Computed values

BaPbZrSnO6 (space group Pmm2) / r2SCAN / electron effective mass m*: 0.48 m0
Sn$_{2}$MgBr$_{6}$ (space group P$\bar{3}$1m) / LDA+SOC / electron effective mass m*: 0.33 m0
MoWS$_{3}$Se (space group Cm), 2D sheet, 2 layers / LDA / electron effective mass m*: 0.41 m0
VCu$_{3}$Se$_{3}$S (space group R3m) / PBEsol / electron effective mass m*: 1.50 m0
K$_{9}$Te$_{3}$H$_{2}$F (space group P$\bar{3}$m1) / PBE / electron effective mass m*: 0.53 m0
TiZrSrBaO$_{6}$ (space group I$\bar{4}$) / PBE / electron effective mass m*: 0.63 m0
Mg2SnS3 (space group Immm) / r2SCAN (remark: doubtful) / electron effective mass m*: 0.28 m0
SbI3F8 (space group P-1) / r2SCAN+D3(BJ)-ATM / electron effective mass m*: 3.85 m0
WSSe (space group R3m), 2D sheet, 1 layer / LDA / electron effective mass m*: 0.37 m0
3R-MoSe2 (space group R3m), sheet, 1 layer / LDA (remark: doubtful) / electron effective mass m*: 0.56 m0
Pb$_{2}$SO, 2D sheet / PBEsol / electron effective mass m*: 0.70 m0
BiAgK$_{2}$ (space group Cmcm) / PBE+D3(BJ) / electron effective mass m*: 0.18 m0
Ge$_{6}$Se$_{7}$S$_{5}$ (space group P1) / LDA / electron effective mass m*: 0.98 m0
Ta$_{2}$YLaO$_{8}$ (space group C2) / PBEsol / electron effective mass m*: 1.34 m0
ZnCd$_{3}$Te$_{3}$S (space group R3m) / PBEsol / electron effective mass m*: 0.07 m0
In$_{2}$PBr (space group Pmn2$_{1}$) / PBE+D3(BJ) / electron effective mass m*: 0.32 m0